Calculated properties

DFT (PBEsol) gives the band of the antisymmetric Si-C stretch of CH3 bonded to Si (mixed with the rock of CH3 bonded to Si; one mode per cell) at the reacting site after the step O-H* + SiMe3(NMe2) → O-SiMe3* + HNMe2 on Ge(100)-(2×1), with one OH and one H on each dimer, and every OH on the same side of the row (1.3 nm² cell) (remark: the product may have lower forms) a band position (harmonic approximation) of 668 1/cm.
r²SCAN+rVV10 gives C54-TiSi2(001), restructured from the clean surface, after adsorbing 0.6 N per nm² (1.57 nm² slab cell) (remark: a rebuilt layer, which a real surface needn't reach) a work function of 4.54 eV and a ΔΦ relative to the unmodified surface of 0.04 eV.
r²SCAN-D4//ωB97X-D3(BJ) predicts that the gas-phase proton-transfer reaction Ga(CH3)2I + HI → Ga(CH3)I2 + CH4 has an enthalpy of reaction at 298 K of -139.9 kJ mol⁻¹.
rev-vdW-DF2 predicts that Al(EtCp)(CH3) adsorbed on Al-terminated NiAl(100) (remark: an adsorbate's ring lies on the surface, and has nearly left its metal; some starts fell apart, so it may be short-lived) has a shortest Al(adsorbate)–Al(surface) bond length of 2.77 Å, a closest C(ads)–Al(surf) contact of 2.02 Å, a longest Al–C bond in the adsorbed species of 2.02 Å and a longest carbon-carbon bond length in the adsorbate of 1.57 Å.
r2SCAN meta-GGA predicts that O(N)-Be(Al) in Al1 N1 (net charge 0 e) has an average net Bader charge of 2 nitrogen atoms at a distance of 4.0 Å from the defect centre of -2.40 e.
DD-PBE0 on HSE06 geometries predicts that Zr(Hf)-Y(Hf) in monoclinic HfO2 (charge +1, spin 1, about C1 symmetry, nucleus: O with 3 Hf at 2.06 to 2.16 Å, 2.6 Å from the atom with the most spin) has a ¹⁷O Fermi contact term of -7.91 MHz, an anisotropic part b of the ¹⁷O hyperfine interaction (A∥ = a_iso + 2b) of -8.31 MHz, a ¹⁷O NQCC of -1.45 MHz and a spin density integrated over the atom's Voronoi cell of 0.098 electrons.
r²SCAN+rVV10 predicts that O3 adsorbed on bare GaSb(110) (coverage 0.63 per nm², intact) (remark: at best metastable, as a reacted form is lower in r2SCAN+rVV10; a bond of the surface opens) has a substrate deformation energy E_def,sub of 2.62 eV, an adsorbate deformation energy of 1.67 eV, an interaction energy between the deformed adsorbate and the deformed surface of -6.88 eV, a nonlocal dispersion contribution to the adsorption energy of -0.21 eV, a ΔZPE of adsorption of 0.01 eV and a highest harmonic wavenumber of the adsorbate of 776 1/cm.
PBEsol (partly with r²SCAN force constants) + T-matrix and Boltzmann transport predicts that Be(In) in Ga1 In1 O4 Zn1 [#160] (ordered structure, charge state -1, off-center Be, free-carrier scattering neglected, defect concentration 1 × 10²⁰ cm⁻³) (remark: the same calculation in r2SCAN missed its lab check on dopants that give free carriers; the defect's scattering is probably a little low; the real, disordered material conducts heat much less well) has an average defect scattering rate of 1 THz phonons from the force-constant difference alone of 0.44 ns⁻¹, an average defect scattering rate of 1.5 THz phonons from the force-constant difference alone of 2.6 ns⁻¹ and an average defect scattering rate of 2 THz phonons from the force-constant difference alone of 24 ns⁻¹.
r²SCAN molecular dynamics gives one impact of a neutral 35 eV Ar atom on reconstructed F-terminated a-Al2O3 surface (incidence normal to the surface, impact site 0.1 Å from the uppermost Al atom, passing 0.84 Å from F sitting 1.3 Å above the top and 0.10 Å from Al sitting at the top, target at 0 K, depths relative to the host's topmost atom, positive down) (remark: one trajectory, not a mean; a learned potential made the glass) a kinetic energy carried by the projectile 1 fs into the trajectory of 35.02 eV, a kinetic energy carried by the projectile 6 fs into the trajectory of 34.87 eV, a kinetic energy carried by the projectile 11 fs into the trajectory of 33.32 eV, a kinetic energy carried by the projectile 16.1 fs into the trajectory of 25.67 eV, a kinetic energy carried by the projectile 18.2 fs into the trajectory of 21.30 eV and a kinetic energy carried by the projectile 22.9 fs into the trajectory of 16.00 eV.
ωB97M-V//ωB97X-D3(BJ) predicts that the gas-phase dissociative electron attachment e⁻ + FeCpEt(CO)2 → FeEt(CO)2⁻ (rearranged) + Cp (remark: not checked against measurements; the double hybrid and the other functionals disagree; spin-contaminated) has a 0 K thermochemical threshold energy of 2.13 eV.
r2SCAN meta-GGA gives Co on the Cu site at the CSL interface between Al-terminated θ-CuAl2(001) and O-terminated α-quartz SiO2(0001) (solute replacing Cu, d = 2.3 Å from the interface plane, solute density 1/1.08 nm⁻², coincidence cell 3:5, twist 15°, ε(SiO2) = 3.5%, -0.4%) (remark: not checked against measurements; an idealized interface, with no sites tried inside the SiO2; the partner has distorted) an energy change on moving the solute from a substitutional site in bulk CuAl2 to the segregation site of -0.07 eV.
r2SCAN meta-GGA gives an O vacancy with added 2 H near the interface of SiO2 on Si0.75Ge0.25(001) strained to Si (depth in Si0.75Ge0.25 = 0.3 Å, relative to interface 1) (remark: one site in one model; not checked against measurements) a binding energy of 2 H relative to free atoms (positive = bound), in charge state 0 before and after of 5.10 eV, a binding energy relative to 2 free H atoms (positive if bound), Fermi level at the VBM of Si0.75Ge0.25 of 5.10 eV, a binding energy of 2 H atoms with respect to free atoms, positive for bound, Fermi level at the middle of the Si0.75Ge0.25 band gap of 5.10 eV and an Eb relative to 2 isolated H atoms (Eb > 0 if bound), EF at the conduction band minimum of Si0.75Ge0.25 of 5.10 eV.
ωB97M-V/SMD//B3LYP-D4 gives the aqueous cleavage of the B-O bond of BF2-OSi(OH)3 (a cluster model of borosilicate glass) by H2PO4⁻ (3 further explicit waters, etchant at 1 mol/L, associative path) (remark: this method missed its lab check; rough, as its top isn't a saddle) a gas-phase ΔEel part of the activation Gibbs energy at 25 °C of 9.4 kJ mol⁻¹, a solvation contribution to the Gibbs free energy of activation (implicit solvent, 25 °C) of 70.2 kJ mol⁻¹, a zero-point energy contribution to the Gibbs free energy of activation at 25 °C of -4.0 kJ mol⁻¹, a ΔH‡_thermal (25 °C, excl. ZPE) of 1.9 kJ mol⁻¹ and an entropic contribution (−TΔS‡) to the Gibbs free energy of activation at 25 °C of -5.2 kJ mol⁻¹.
binary-encounter-Bethe (BEB) theory on G0W0 levels//ωB97X-D3(BJ) gives gaseous Nb(O)H3 (name: trihydridooxoniobium) (remark: not checked against measurements) a peak value of the total electron ionisation cross-section Q_ion of 7.62 Å² and an incident electron energy at maximum ionization cross section of 76 eV.
r2SCAN meta-GGA gives an extra K atom in amorphous SnO2 (charge +1, mean over cells) (remark: a learned potential made the glass) a Bader charge of potassium (K) at the beginning of the diffusion hop of 0.82 e, a total magnetization at the starting point of the migration path of 0.0 μB, a nearest-neighbour distance of K in the initial state of migration of 2.48 Å and an E_strain of the glass (initial state of migration) of 1.19 eV.
DFT (PBEsol) gives iridium atoms randomly occupying molybdenum lattice sites in Mo [#229] (c = 3.0/100 per lattice site) a N(EF) of 0.69 states/(eV atom).
r2SCAN meta-GGA gives an O atom (bonded to 1 In and 2 Ga; 3.31 Å from the defect) at an O vacancy holding one H (charge +1; as H on metal; the missing O was bonded to 1 In and 2 Ga; nearest metals Ga at 1.7 Å, In at 2.2 Å, Ga at 2.8 Å, Ga at 3.0 Å and Ga at 3.3 Å) in amorphous oxide of In and Ga in the atomic ratio 1:5 (remark: such values missed their lab check; a learned potential made the glass; includes a lasting rearrangement of the glass; the sign means little, as η is near 1) a ¹⁷O quadrupole coupling constant (C_Q) of 5.11 MHz and an EFG asymmetry parameter η of 0.91.
rev-vdW-DF2 predicts that the reaction RhCl(PF3)2* → Rh(PF3)2* + Cl* on Rh(111) precovered with 15.9 Zn per nm² (1.57 nm² cell) has a TS Rh···Cl distance (bond cleavage) of 3.28 Å, an imaginary frequency of the transition state (magnitude, rigid slab) of 28 1/cm, a q_Bader(ads) at the TS of -1.04 e and a ZPE correction to the forward barrier of -0.01 eV.
HSE06 on r²SCAN geometries gives an In atom (bonded to 5 O; 2.78 Å from the defect) at interstitial H (charge -1; as H on metal; nearest metals Ga at 1.7 Å, In at 2.2 Å, In at 2.8 Å, Ga at 2.9 Å and Ga at 3.1 Å) in amorphous oxide of In and Ga in the atomic ratio 2:1 (remark: such values missed their lab check, which had only other elements; a learned potential made the glass; the structure isn't a minimum in HSE06; usually not the lowest form at this charge; the sign means little, as η is near 1) a ¹¹⁵In quadrupolar coupling constant C_Q of 247 MHz.
r²SCAN on r²SCAN+rVV10 geometries gives the reaction S-S + CH3OH → S-OCH3 + H-S of one molecule with one S-S bond in amorphous GeS2 (at one 2.06 Å bond picked for a low transition state, with the attacked S bonded to 1 S and 1 Ge, and the leaving S to 1 S and 1 Ge at an angle of 100° to the bond) (remark: barely checked against measurements; a learned potential made the glass; other bonds change too; probably about 0.2 eV too low, to judge by coupled cluster on molecules; the highest of 2 saddles; a higher saddle may lie on the way) a TS energy (relative to the isolated molecule and bare glass) of 2.62 eV and a transition-state energy above the molecule's lowest state beside the bond of 2.93 eV.
r2SCAN meta-GGA gives a Ga atom (bonded to 5 O; 2.75 Å from the defect) at interstitial H (charge -1; as H on metal; nearest metals Ga at 1.5 Å, Ga at 2.6 Å, Ga at 2.8 Å, Ga at 3.1 Å and Zn at 3.1 Å) in amorphous oxide of Ga and Zn in the atomic ratio 2:1 (remark: such values missed their lab check; a learned potential made the glass; usually not the lowest form at this charge; includes a lasting rearrangement of the glass) a nuclear quadrupole coupling constant C_Q of ⁷¹Ga of 14.9 MHz and an EFG asymmetry parameter η of 0.69.
r²SCAN ΔSCF on r²SCAN+rVV10 geometries predicts that an F atom (bonded to Si of the surface; accepting an H bond from F) of reacted F2 (split into F (on Si) and HF (with H from the slab, with no bond to the surface)) on 4H-SiC(0001), with one H on each top Si atom (coverage 1.02 per nm²) (remark: other products may be lower) has a F 1s core-level binding energy (CLBE, from the surface's pre-adsorption vacuum level, aligned to one measured peak) of 691.43 eV.
r²SCAN ΔSCF gives an In atom (neighbours O at 2.08, 2.11, 2.12, 2.13 and 2.17 Å; nearest metal Zn at 2.96 Å; 2.32 Å from the defect) at an O vacancy (charge +2; the missing O was bonded to 2 In and 1 Ga; nearest metals In at 2.0 Å, In at 2.3 Å, Ga at 2.5 Å, In at 3.1 Å and In at 3.4 Å) in amorphous In-Ga-Zn oxide (In:Ga:Zn = 2:1:1) (remark: not checked against measurements; a learned potential made the glass; includes a lasting rearrangement of the glass; without the cell's charged background, about 0.2 eV higher per unit of positive charge) an In 3d XPS binding energy shift vs. the mean over In atoms in the defect-free film of 0.17 eV.
transition-state theory on r²SCAN+rVV10 predicts that the reaction La-O + NH3 → La-NH2 + H-O of one molecule with one La-O bond in amorphous phase of La2Hf2O7 (for cleavage of one typical La–O bond of length 2.55 Å, La center bound to 8 O, departing O bound to 1 Hf and 3 La, angles at O of 101°, 111° and 115° to the bond) (remark: not checked against measurements; a learned potential made the glass; other bonds change too; the search is unsure in glasses with a metal; the attacked bond doesn't fully break; a higher saddle may lie on the way; no tunnelling or back reaction) has a log₁₀ k (k in s⁻¹, from the reactant complex, 400 °C) of 12.7 and a log₁₀ k (k in s⁻¹, from the reactant complex, 900 °C) of 12.9.
ωB97X-D3(BJ) gives the prereaction complex for the insertion TaCl5(g) + SiHCl(g) → Ta(SiHCl2)Cl4(g) (S = 0) a scissile Ta–Cl bond distance of 2.52 Å, a Ta-Cl Mayer bond order (bond broken by the reaction) of 0.57, a d(Ta–Si) for the bond formed by the reaction of 3.18 Å, a MBO(Ta–Si) for the bond formed during the reaction of 0.21, a d(Si–Cl) for the bond formed by the reaction of 2.30 Å and a MBO(Si–Cl) for the bond formed during the reaction of 0.69.
RPBE//rev-vdW-DF2 predicts that the reaction Al(C2H5)I2* → AlI2* + C2H5* on Al-terminated D023-ZrAl3(110) (remark: this method puts whole depositions too far uphill) has a reaction energy relative to isolated adsorbed species, without coadsorbate interactions of -0.02 eV.
r²SCAN ΔSCF predicts that Ag(Zn) in Se1 Zn1 (charge -1, atom: Se with 3 Zn at 2.40 Å and 1 Ag at 2.59 Å, 2.6 Å from the defect) (remark: such values missed their lab check, which had only other elements) has a ΔEB(Se 3d) relative to the perfect crystal of -0.73 eV, a Se 3d initial-state CLS vs. defect-free bulk of -0.73 eV and a screening contribution to the Se 3d binding-energy shift with respect to the pristine crystal of 0.00 eV.
r2SCAN meta-GGA gives Cd(Ga)-Ca(Ga) in Ga1 N1 (most stable geometry for each charge state) (remark: not checked against measurements) a lowest principal value of the elastic dipole tensor for q = -1, EF = E_VBM (positive = expansive) of 20.3 eV, a second-largest principal value of the elastic dipole tensor Pij at q = -1 with the Fermi level at the valence band edge (positive sign for expansion) of 24.9 eV and a maximum eigenvalue of the elastic dipole tensor Pij for q = -1 and EF = E_VBM (positive = expansive) of 25.1 eV.
HSE06 hybrid DFT predicts that Cd on In's site next to S on P's site in zinc-blende InP [F-43m] (in its lowest form at each charge) has an algebraically smallest eigenvalue of Pij, the elastic dipole tensor, in the 0 charge state (positive if the crystal expands) of 0.1 eV, a median of the three elastic dipole tensor eigenvalues for the defect with charge 0 (positive when the crystal tends to expand) of 0.4 eV and an elastic dipole tensor, max. principal value (q = 0, > 0 for expansion) of 0.4 eV.
r²SCAN with HSE06 band edges gives Au(i) in luzonite Ga0.75Al0.25As (chemically ordered alloy) (remark: a lower state may be missing; such peaks were too low in GaN) a vertical emission energy for radiative hole capture by the -1 state of 0.71 eV.
HSE06 ΔSCF on r²SCAN geometries gives V(As)-Sn(Ga) in As1 Ga1 (charge 0, atom: Sn with 3 As at 2.68 to 2.72 Å, part of the defect) (remark: such values missed their lab check, which had only other elements; one k-point can split like atoms by about 0.3 eV) a Sn 3d core-level binding energy shift relative to substitutional Sn on the Ga site in charge state +1 of -1.09 eV.
HSE06 on r²SCAN geometries predicts that Br-doped CdTe (F-43m, 9.0×10²⁰ cm⁻³, 6.25% of Te sites substituted) (regular array of uncharged dopant atoms, r2SCAN+rVV10-optimized cell of the undoped host, spin-orbit effects omitted) (remark: this method missed its lab check; the sampled k-points may miss some valleys) has an optical (conductivity) effective mass of electrons of 0.365 m₀ and a plasma energy Ep without background dielectric screening of 1.85 eV.